Within derived from HSE06, and from the study of self-trapping (r2SCAN, with the carrier's self-interaction removed), with any spin-orbit correction, Sr3Ga2O6 [P21] is found to have a calculated band gap (including any spin-orbit correction) minus the self-trapped hole level depth of 2.64 eV.
Within derived from HSE06, and from the study of self-trapping (r2SCAN+rVV10, with the carrier's self-interaction removed), with any spin-orbit correction, ordered Mg0.8Zn0.2O [I4/m, No. 87] is found to have a calculated band gap (including any spin-orbit correction) minus the self-trapped hole level depth of 4.11 eV.
Ca4NCl5 [C2/m, No. 12] was studied in derived from HSE06, and from the study of self-trapping (r2SCAN+rVV10, with the carrier's self-interaction removed), with any spin-orbit correction, where its calculated band gap (including any spin-orbit correction) minus the self-trapped hole level depth equals 2.34 eV.
Within derived from HSE06, and from the study of self-trapping (r2SCAN, with the carrier's self-interaction removed), with any spin-orbit correction, orthorhombic-I HfO2 is found to have a calculated band gap (including any spin-orbit correction) minus the self-trapped hole level depth of 4.24 eV.
K2Ti4O9 [C2/m, No. 12] was studied in derived from HSE06, and from the study of self-trapping (r2SCAN, with the carrier's self-interaction removed), with any spin-orbit correction, where its calculated band gap (including any spin-orbit correction) minus the self-trapped hole level depth equals 2.60 eV.
LiZnPS4 [I-4, No. 82] was studied in derived from HSE06, and from the study of self-trapping (r2SCAN+rVV10, with the carrier's self-interaction removed), with any spin-orbit correction, where its calculated band gap (including any spin-orbit correction) minus the self-trapped hole level depth equals 3.08 eV.
Cu3PO4 [P-3m1, No. 164] was studied in derived from HSE06, and from the study of self-trapping (r2SCAN, with the carrier's self-interaction removed), with any spin-orbit correction, where its calculated band gap (including any spin-orbit correction) minus the self-trapped hole level depth equals 0.83 eV.
K2CuCl3 [Pnma, No. 62] was studied in derived from HSE06, and from the study of self-trapping (r2SCAN, with the carrier's self-interaction removed), with any spin-orbit correction, where its calculated band gap (including any spin-orbit correction) minus the self-trapped hole level depth equals 2.66 eV.
Within derived from HSE06, and from the study of self-trapping (r2SCAN, with the carrier's self-interaction removed), with any spin-orbit correction, CuMg2InS4 [I-42m] is found to have a calculated band gap (including any spin-orbit correction) minus the self-trapped hole level depth of 2.17 eV.
Mg2Ge3O8 [P4332, No. 212] was studied in derived from HSE06, and from the study of self-trapping (r2SCAN, with the carrier's self-interaction removed), with any spin-orbit correction, where its calculated band gap (including any spin-orbit correction) minus the self-trapped hole level depth equals 3.13 eV.
Within derived from HSE06, and from the study of self-trapping (r2SCAN, with the carrier's self-interaction removed), with any spin-orbit correction, Sr2CaMoO6 [P21/c] is found to have a calculated band gap (including any spin-orbit correction) minus the self-trapped hole level depth of 1.72 eV.
Within derived from HSE06, and from the study of self-trapping (r2SCAN, with the carrier's self-interaction removed), with any spin-orbit correction, PrVO4 [I41/amd] (remark: 4f levels left out) is found to have a calculated band gap (including any spin-orbit correction) minus the self-trapped hole level depth of 3.61 eV.
LiBC4N4 [P-43m] was studied in derived from HSE06, and from the study of self-trapping (r2SCAN+rVV10, with the carrier's self-interaction removed), with any spin-orbit correction, where its calculated band gap (including any spin-orbit correction) minus the self-trapped hole level depth equals 6.80 eV.
Within derived from HSE06, and from the study of self-trapping (r2SCAN, with the carrier's self-interaction removed), with any spin-orbit correction, 2H-YCuO2 [P63/mmc, No. 194] is found to have a calculated band gap (including any spin-orbit correction) minus the self-trapped hole level depth of 3.22 eV.
Mg2AsN3 [Cmc21, No. 36] was studied in derived from HSE06, and from the study of self-trapping (r2SCAN, with the carrier's self-interaction removed), with any spin-orbit correction, where its calculated band gap (including any spin-orbit correction) minus the self-trapped hole level depth equals 3.26 eV.
Within derived from HSE06, and from the study of self-trapping (r2SCAN, with the carrier's self-interaction removed), with any spin-orbit correction, 3R-LaCuO2 is found to have a calculated band gap (including any spin-orbit correction) minus the self-trapped hole level depth of 2.82 eV.
Within derived from HSE06, and from the study of self-trapping (r2SCAN+rVV10, with the carrier's self-interaction removed), with any spin-orbit correction, BaS2 [C2/c, No. 15] is found to have a calculated band gap (including any spin-orbit correction) minus the self-trapped hole level depth of 2.10 eV.
θ-Al2O3 was studied in derived from HSE06, and from the study of self-trapping (r2SCAN, with the carrier's self-interaction removed), with any spin-orbit correction, where its calculated band gap (including any spin-orbit correction) minus the self-trapped hole level depth equals 4.49 eV.
Within derived from HSE06, and from the study of self-trapping (r2SCAN, with the carrier's self-interaction removed), with any spin-orbit correction, grossular (Ca3Al2Si3O12) is found to have a calculated band gap (including any spin-orbit correction) minus the self-trapped hole level depth of 5.03 eV.
Within derived from HSE06, and from the study of self-trapping (r2SCAN, with the carrier's self-interaction removed), with any spin-orbit correction, YAG (Y3Al5O12) [Ia-3d, No. 230] is found to have a calculated band gap (including any spin-orbit correction) minus the self-trapped hole level depth of 4.18 eV.
Within derived from HSE06, and from the study of self-trapping (r2SCAN+rVV10, with the carrier's self-interaction removed), with any spin-orbit correction, C12F12 [P63/m, No. 176] is found to have a calculated band gap (including any spin-orbit correction) minus the self-trapped hole level depth of 2.47 eV.
Within derived from HSE06, and from the study of self-trapping (r2SCAN, with the carrier's self-interaction removed), with any spin-orbit correction, AgMg2GaS4 [Pmn21, No. 31] is found to have a calculated band gap (including any spin-orbit correction) minus the self-trapped hole level depth of 2.94 eV.
Within derived from HSE06, and from the study of self-trapping (r2SCAN, with the carrier's self-interaction removed), with any spin-orbit correction, olivine-type LiScGeO4 is found to have a calculated band gap (including any spin-orbit correction) minus the self-trapped hole level depth of 3.92 eV.
Li3ScO3 [R-3, No. 148] was studied in derived from HSE06, and from the study of self-trapping (r2SCAN, with the carrier's self-interaction removed), with any spin-orbit correction, where its calculated band gap (including any spin-orbit correction) minus the self-trapped hole level depth equals 4.81 eV.
Within derived from HSE06, and from the study of self-trapping (r2SCAN+rVV10, with the carrier's self-interaction removed), with any spin-orbit correction, K2SeO3 [P-3, No. 147] is found to have a calculated band gap (including any spin-orbit correction) minus the self-trapped hole level depth of 3.78 eV.
TlF3 [Pnma, No. 62] was studied in derived from HSE06, and from the study of self-trapping (r2SCAN, with the carrier's self-interaction removed), with any spin-orbit correction, where its calculated band gap (including any spin-orbit correction) minus the self-trapped hole level depth equals 0.35 eV.
Within derived from HSE06, and from the study of self-trapping (r2SCAN+rVV10, with the carrier's self-interaction removed), with any spin-orbit correction, β1-K2ThF6 is found to have a calculated band gap (including any spin-orbit correction) minus the self-trapped hole level depth of 4.37 eV.
Within derived from HSE06, and from the study of self-trapping (r2SCAN+rVV10, with the carrier's self-interaction removed), with any spin-orbit correction, Li2MgZrO4 [Imm2, No. 44] is found to have a calculated band gap (including any spin-orbit correction) minus the self-trapped hole level depth of 2.52 eV.
Within derived from HSE06, and from the study of self-trapping (r2SCAN+rVV10, with the carrier's self-interaction removed), with any spin-orbit correction, CsSnS3 [P-1, No. 2] is found to have a calculated band gap (including any spin-orbit correction) minus the self-trapped hole level depth of 1.69 eV.
scheelite-type BaWO4 [I41/a] was studied in derived from HSE06, and from the study of self-trapping (r2SCAN, with the carrier's self-interaction removed), with any spin-orbit correction, where its calculated band gap (including any spin-orbit correction) minus the self-trapped hole level depth equals 4.08 eV.
Ba3SrMo4O16 [P1] was studied in derived from HSE06, and from the study of self-trapping (r2SCAN, with the carrier's self-interaction removed), with any spin-orbit correction, where its calculated band gap (including any spin-orbit correction) minus the self-trapped hole level depth equals 3.53 eV.
PN5S3F2 [R3m] was studied in derived from HSE06, and from the study of self-trapping (r2SCAN+rVV10, with the carrier's self-interaction removed), with any spin-orbit correction, where its calculated band gap (including any spin-orbit correction) minus the self-trapped hole level depth equals 2.57 eV.